transition-state theory on rev-vdW-DF2//r²SCAN+rVV10 gives tetraisopropoxohafnium adsorbed on a full inhibitor layer of aniline (bound by aniline + OH* → C6H6N* + H2O; 4.2 per nm²), less one molecule per cell, on OH-terminated amorphous HfO2 (6.7 OH nm⁻²) (in-plane cell area 1.19 nm², pressure of the gas 10 Pa) (remark: not checked against measurements; crowded by its periodic images; one patch of a glass that a learned potential made; with estimated vibrations) a log10 θ_mol,eq (fractional, non-reactive) at 250 °C of -8.0. transition-state theory on r²SCAN+rVV10 gives the reaction MoO2Cl2 → MoO2Cl* + Cl* at a full inhibitor layer of (dimethylamino)trimethylsilane (bound by SiMe3(NMe2) → SiC5H14N* + ½ H2; 1.9 per nm²), less one molecule per cell, on Cu (110), bare (in-plane cell area 1.08 nm², pressure of the gas 10 Pa) (remark: not checked against measurements; an upper limit; with estimated vibrations) a log10 of the net rate per site in s⁻¹ at 250 °C, ignoring competing reactions of 4.2, a log10 of the net rate per site in s⁻¹ at 400 °C, ignoring competing reactions of 4.2 and a log10 of the net rate per site in s⁻¹ at 550 °C, ignoring competing reactions of 4.1. rev-vdW-DF2//r²SCAN+rVV10 gives the reaction Ru(tmm)(CO)3 → Ru(tmm)(CO)2* + CO* (Ru(tmm)(CO)3 = tricarbonyl(trimethylenemethane)ruthenium) at a full inhibitor layer of 1,3-diisopropylimidazol-2-ylidene (bound by IiPr → C9H15N2* + ½ H2; 1.7 per nm²) on clean TiN(100) (A = 1.78 nm² per cell) (remark: not checked against measurements; its electronic state is in doubt) a reaction energy before product desorption, relative to the separated reactants of 0.16 eV. transition-state theory on optB88-vdW//r²SCAN+rVV10 gives the reaction HfCp(NMe2)3 → Hf(C5H5)(NMe2)2* + NMe2* (HfCp(NMe2)3 = (cyclopentadienyl)tris(dimethylamido)hafnium) at a full inhibitor layer of butyltrihydroxysilane (bound by Si(nBu)(OH)3 → SiC4H11O3* + ½ H2; 5.4 per nm²), less one molecule per cell, on W (110), bare (in-plane cell area 1.48 nm², pressure of the gas 10 Pa) (remark: not checked against measurements; from a constrained structure, not a true saddle; the final products' energy is unknown; the reference layer relaxed to a lower form; with estimated vibrations) a log10 of the net rate per site in s⁻¹ at 150 °C, ignoring competing reactions of -104.6, a log10 of the net rate per site in s⁻¹ at 250 °C, ignoring competing reactions of -86.0 and a log10 of the net rate per site in s⁻¹ at 350 °C, ignoring competing reactions of -73.3.